Simulation summary

Task: estimate the PBEsol on HSE06 geometries result for Al on Mg's site next to B on Mg's site in MgO (Fm-3m) (charge +1, spin 1/2, about Cs symmetry, nucleus: O with 1 B at 1.53 Å and 5 Mg at 2.09 to 2.39 Å, 1.53 Å from the atom with the most spin, mean of 2 alike).
Answer: ¹⁷O isotropic hyperfine coupling constant -73.7 MHz, ¹⁷O anisotropic HFCC A_aniso (A∥ = A_iso + 2A_aniso) -4.85 MHz, ¹⁷O nuclear quadrupole coupling e²Qq/h -4.19 MHz and ∫(ρ↑ − ρ↓) dV over the atom's Voronoi cell 0.041 electrons

Task: estimate the r2SCAN+rVV10 result for the band of the antisymmetric Si-C stretch of CH3 bonded to Si (mixed with the motion of the slab's own bonds; rock of CH3 bonded to Si; 2 modes per cell) at the reacting site before the step O-SiMe3* + HfCl4 → O-HfCl3* + SiMe3Cl (earlier: SiMe3(NMe2) binds at O-H and loses NMe2 as HNMe2) on SiO2(101) (α-cristobalite, 4.9 single silanols/nm²) (1.6 nm² cell) (remark: such values missed their lab check in r2SCAN+rVV10; less sure, as it couples to atoms that were held).
Answer: harmonic freq. (intensity-weighted avg.) 690 cm-1 and harmonic band position after H → D exchange 589 cm-1

Q: What does a collision-limit estimate on ωB97M(2)//PBE0-D3(BJ) give for the gas-phase reaction GaF3(py) → GaF3 + pyridine (py: pyridine) (remark: not checked against measurements)?
A: The log₁₀ of the upper-bound high-pressure-limit rate coefficient in s⁻¹ at 200 °C is -0.5 and the log₁₀ of the upper-bound high-pressure-limit rate coefficient in s⁻¹ at 300 °C is 2.7.

Q: What does CCSD(T)//ωB97X-D3(BJ) give for the electron-induced loss of a singly charged chlorine cation from gas-phase FeCl2(CO)2 leaving neutral FeCl(CO)2 and 2 free electrons (remark: not checked against measurements; a ground state's spin is unsure)?
A: The thermochemical reaction threshold ΔE(0 K) is 16.40 eV.

Task: estimate the DFT-HSE06 result for a P vacancy near the interface of pseudomorphic In0.5Ga0.5P on GaAs(001) (6.3 Å into the In0.5Ga0.5P from interface 1, at a site bonded to 2 Ga + 2 In) (remark: one site in one model).
Answer: M_tot (spin) for charge state -2 1 μ_B, shortest Ga-In distance across the vacancy in charge state -2 2.76 Å and largest atomic Hirshfeld spin population, on In, charge state -2 0.20 μ_B

Task: estimate the CCSD(T)//ωB97X-D3(BJ) result for the gas-phase ion-pair formation e⁻ + CrO2H(NMe2) → CrO2H⁻ + NMe2⁺ (rearranged) + e⁻ (remark: not checked against measurements; some of this molecule's thresholds have a large triples correction).
Answer: thermochemical reaction threshold ΔE(0 K) 6.63 eV

Q: What does r2SCAN with semicore states give for an O atom (bonded to 1 In and 2 Ga at 1.84 to 2.15 Å) in amorphous InGaO_x (In/Ga = 1/5) (defect-free, quenched sample 6) (remark: such values missed their lab check; a learned potential made the glass)?
A: The C_Q (e²qQ/h) of ¹⁷O is 5.73 MHz.

Task: estimate the r2SCAN ΔSCF result for a Ga atom (with a share of the trapped electrons; neighbours O at 1.85, 1.85 and 1.90 Å; nearest metal Zn at 2.53 Å; 2.56 Å from the defect) at interstitial H (charge -1; as a hydroxyl; nearest metals Zn at 2.3 Å, Zn at 2.4 Å, Zn at 2.6 Å, Ga at 2.6 Å and Zn at 2.6 Å) in amorphous GaZnO_x (Ga/Zn = 1/5) (remark: not checked against measurements; a learned potential made the glass; metals trap two of the electrons, and in HSE06 such forms are almost never as stable as charge +1; includes a lasting rearrangement of the glass; without the cell's charged background, about 0.2 eV higher per unit of positive charge).
Answer: EB(Ga 2p) − ⟨EB(Ga 2p, defect-free film)⟩ -0.20 eV

Task: estimate the LAK on r2SCAN geometries result for an In atom (bonded to 5 O; 3.73 Å from the defect) at an O vacancy (charge +2; the missing O was bonded to 3 In and 1 Zn; nearest metals Zn at 2.0 Å, In at 2.4 Å, In at 2.5 Å, In at 2.6 Å and In at 3.3 Å) in amorphous InZnO_x (In/Zn = 2/1) (remark: such values missed their lab check, which had only other elements; a learned potential made the glass).
Answer: ¹¹⁵In quadrupolar coupling constant C_Q -244 MHz

Task: estimate the DFT-PBEsol result for the TiC(100)-supported Mn_4 cluster (bare support) (unreacted with the surface) (remark: the same calculation in r2SCAN+rVV10 missed its lab check).
Answer: energy of the heaped or upright form relative to the flat-lying form 1.75 eV

Q: What does HSE06 on r2SCAN geometries give for AlN:C (P63mc, [C] = 3.0×10²¹ cm⁻³, 6.25% of Al sites) (periodic array of neutral dopants, at the undoped r2SCAN lattice, site symmetry m, no spin-orbit coupling) (remark: not checked against measurements)?
A: The theoretical centroid of the majority-spin C p-derived in-gap level, measured from the valence band maximum is 2.99 eV, the theoretical E − EV at the bottom of the majority-spin C p gap level is 2.83 eV, the theoretical highest energy of the majority-spin C p-like gap state above the top of the valence band is 3.10 eV, the filling fraction of the majority-spin C p impurity level within the gap is 100 % and the share on C of the majority-spin C p level in the gap is 48 %.

Q: What does DFT-r2SCAN give for an In atom (bonded to 5 O; 3.26 Å from the defect) at an O vacancy (charge +2; the missing O was bonded to 1 In and 3 Zn; nearest metals Zn at 2.1 Å, Zn at 2.1 Å, In at 2.5 Å, Zn at 2.8 Å and In at 3.3 Å) in amorphous InZnO_x (In/Zn = 1/3) (remark: such values missed their lab check, which had only other elements; a learned potential made the glass)?
A: The ¹¹⁵In quadrupolar coupling constant C_Q is -89 MHz and the asymmetry parameter η of the electric field gradient tensor is 0.65.

Task: estimate the PBE0-D3(BJ)/SMD//B3LYP-D4 result for aqueous Al-O scission with H2O2 as the etching species (no O-O cleavage, Al(OH)F(H2O)-OAl(OH)2(H2O) cluster for Al2O3) (3 further explicit waters, etchant at 1 mol/L, a path on which the metal first binds the new group) (remark: this method missed its lab check; includes the metal's uptake of water; the metal may hold too few waters; forms with a further bridge, which can be much lower, were left out).
Answer: relative Gibbs energy of the pre-reactive complex (25 °C, separated reactants as zero) -19.7 kJ mol⁻¹

Task: estimate the rev-vdW-DF2 result for MoF6 adsorbed on the N(CH3)2-precovered Si-terminated Mo3Si(110) surface (3.0 N(CH3)2/nm²) (1.35 nm² cell) (remark: the layer rearranges into a higher form than its reference, and a lower one may exist).
Answer: total net Bader charge summed over the adsorbate atoms -1.66 e, adsorbate-induced work function change 1.29 eV and maximum harmonic vibrational wavenumber of the adsorbate 622 cm-1

Task: estimate the HSE06 on r2SCAN+rVV10 geometries result for Ba,Mo-codoped polar orthorhombic ZrO2 (Pca2₁) with 3.12% Ba and 3.12% Mo on the cation sites (stress-free, one quasi-random Zr30BaMoO64 cell, lowest unconstrained path found for polarization reversal in 32 formula units) (remark: not checked against measurements).
Answer: transition-state energy for polarization switching, relative to the initial polar state 6.1 meV per formula unit

Task: estimate the DFT-r2SCAN result for an O atom (neighbours Ga at 1.91 Å (which has 5 O), Ga at 1.91 Å (5 O), In at 2.20 Å (5 O); 3.59 Å from the defect) at an O vacancy with one H 3.6 Å away (charge -1; as H on metal; the missing O was bonded to 2 In and 1 Ga; the metals nearest to the vacant site are Zn at 1.5 Å, In at 1.9 Å, Zn at 2.1 Å, Zn at 2.6 Å and Ga at 3.0 Å) in a-InGaZnO4 cooled at a rate of 270 × 10¹² K/s (remark: not checked against measurements; a learned potential made the glass; metals trap two of the electrons, and in HSE06 such forms are almost never as stable as charge +1; includes a lasting rearrangement of the glass; without the cell's charged background, about 0.2 eV higher per unit of positive charge; with the core hole its sign may differ).
Answer: ΔEB(O 1s, initial state) with respect to the pristine-film O average -0.28 eV and ΔEB(O 1s, initial state) with respect to the same site in the defect-free cell -0.56 eV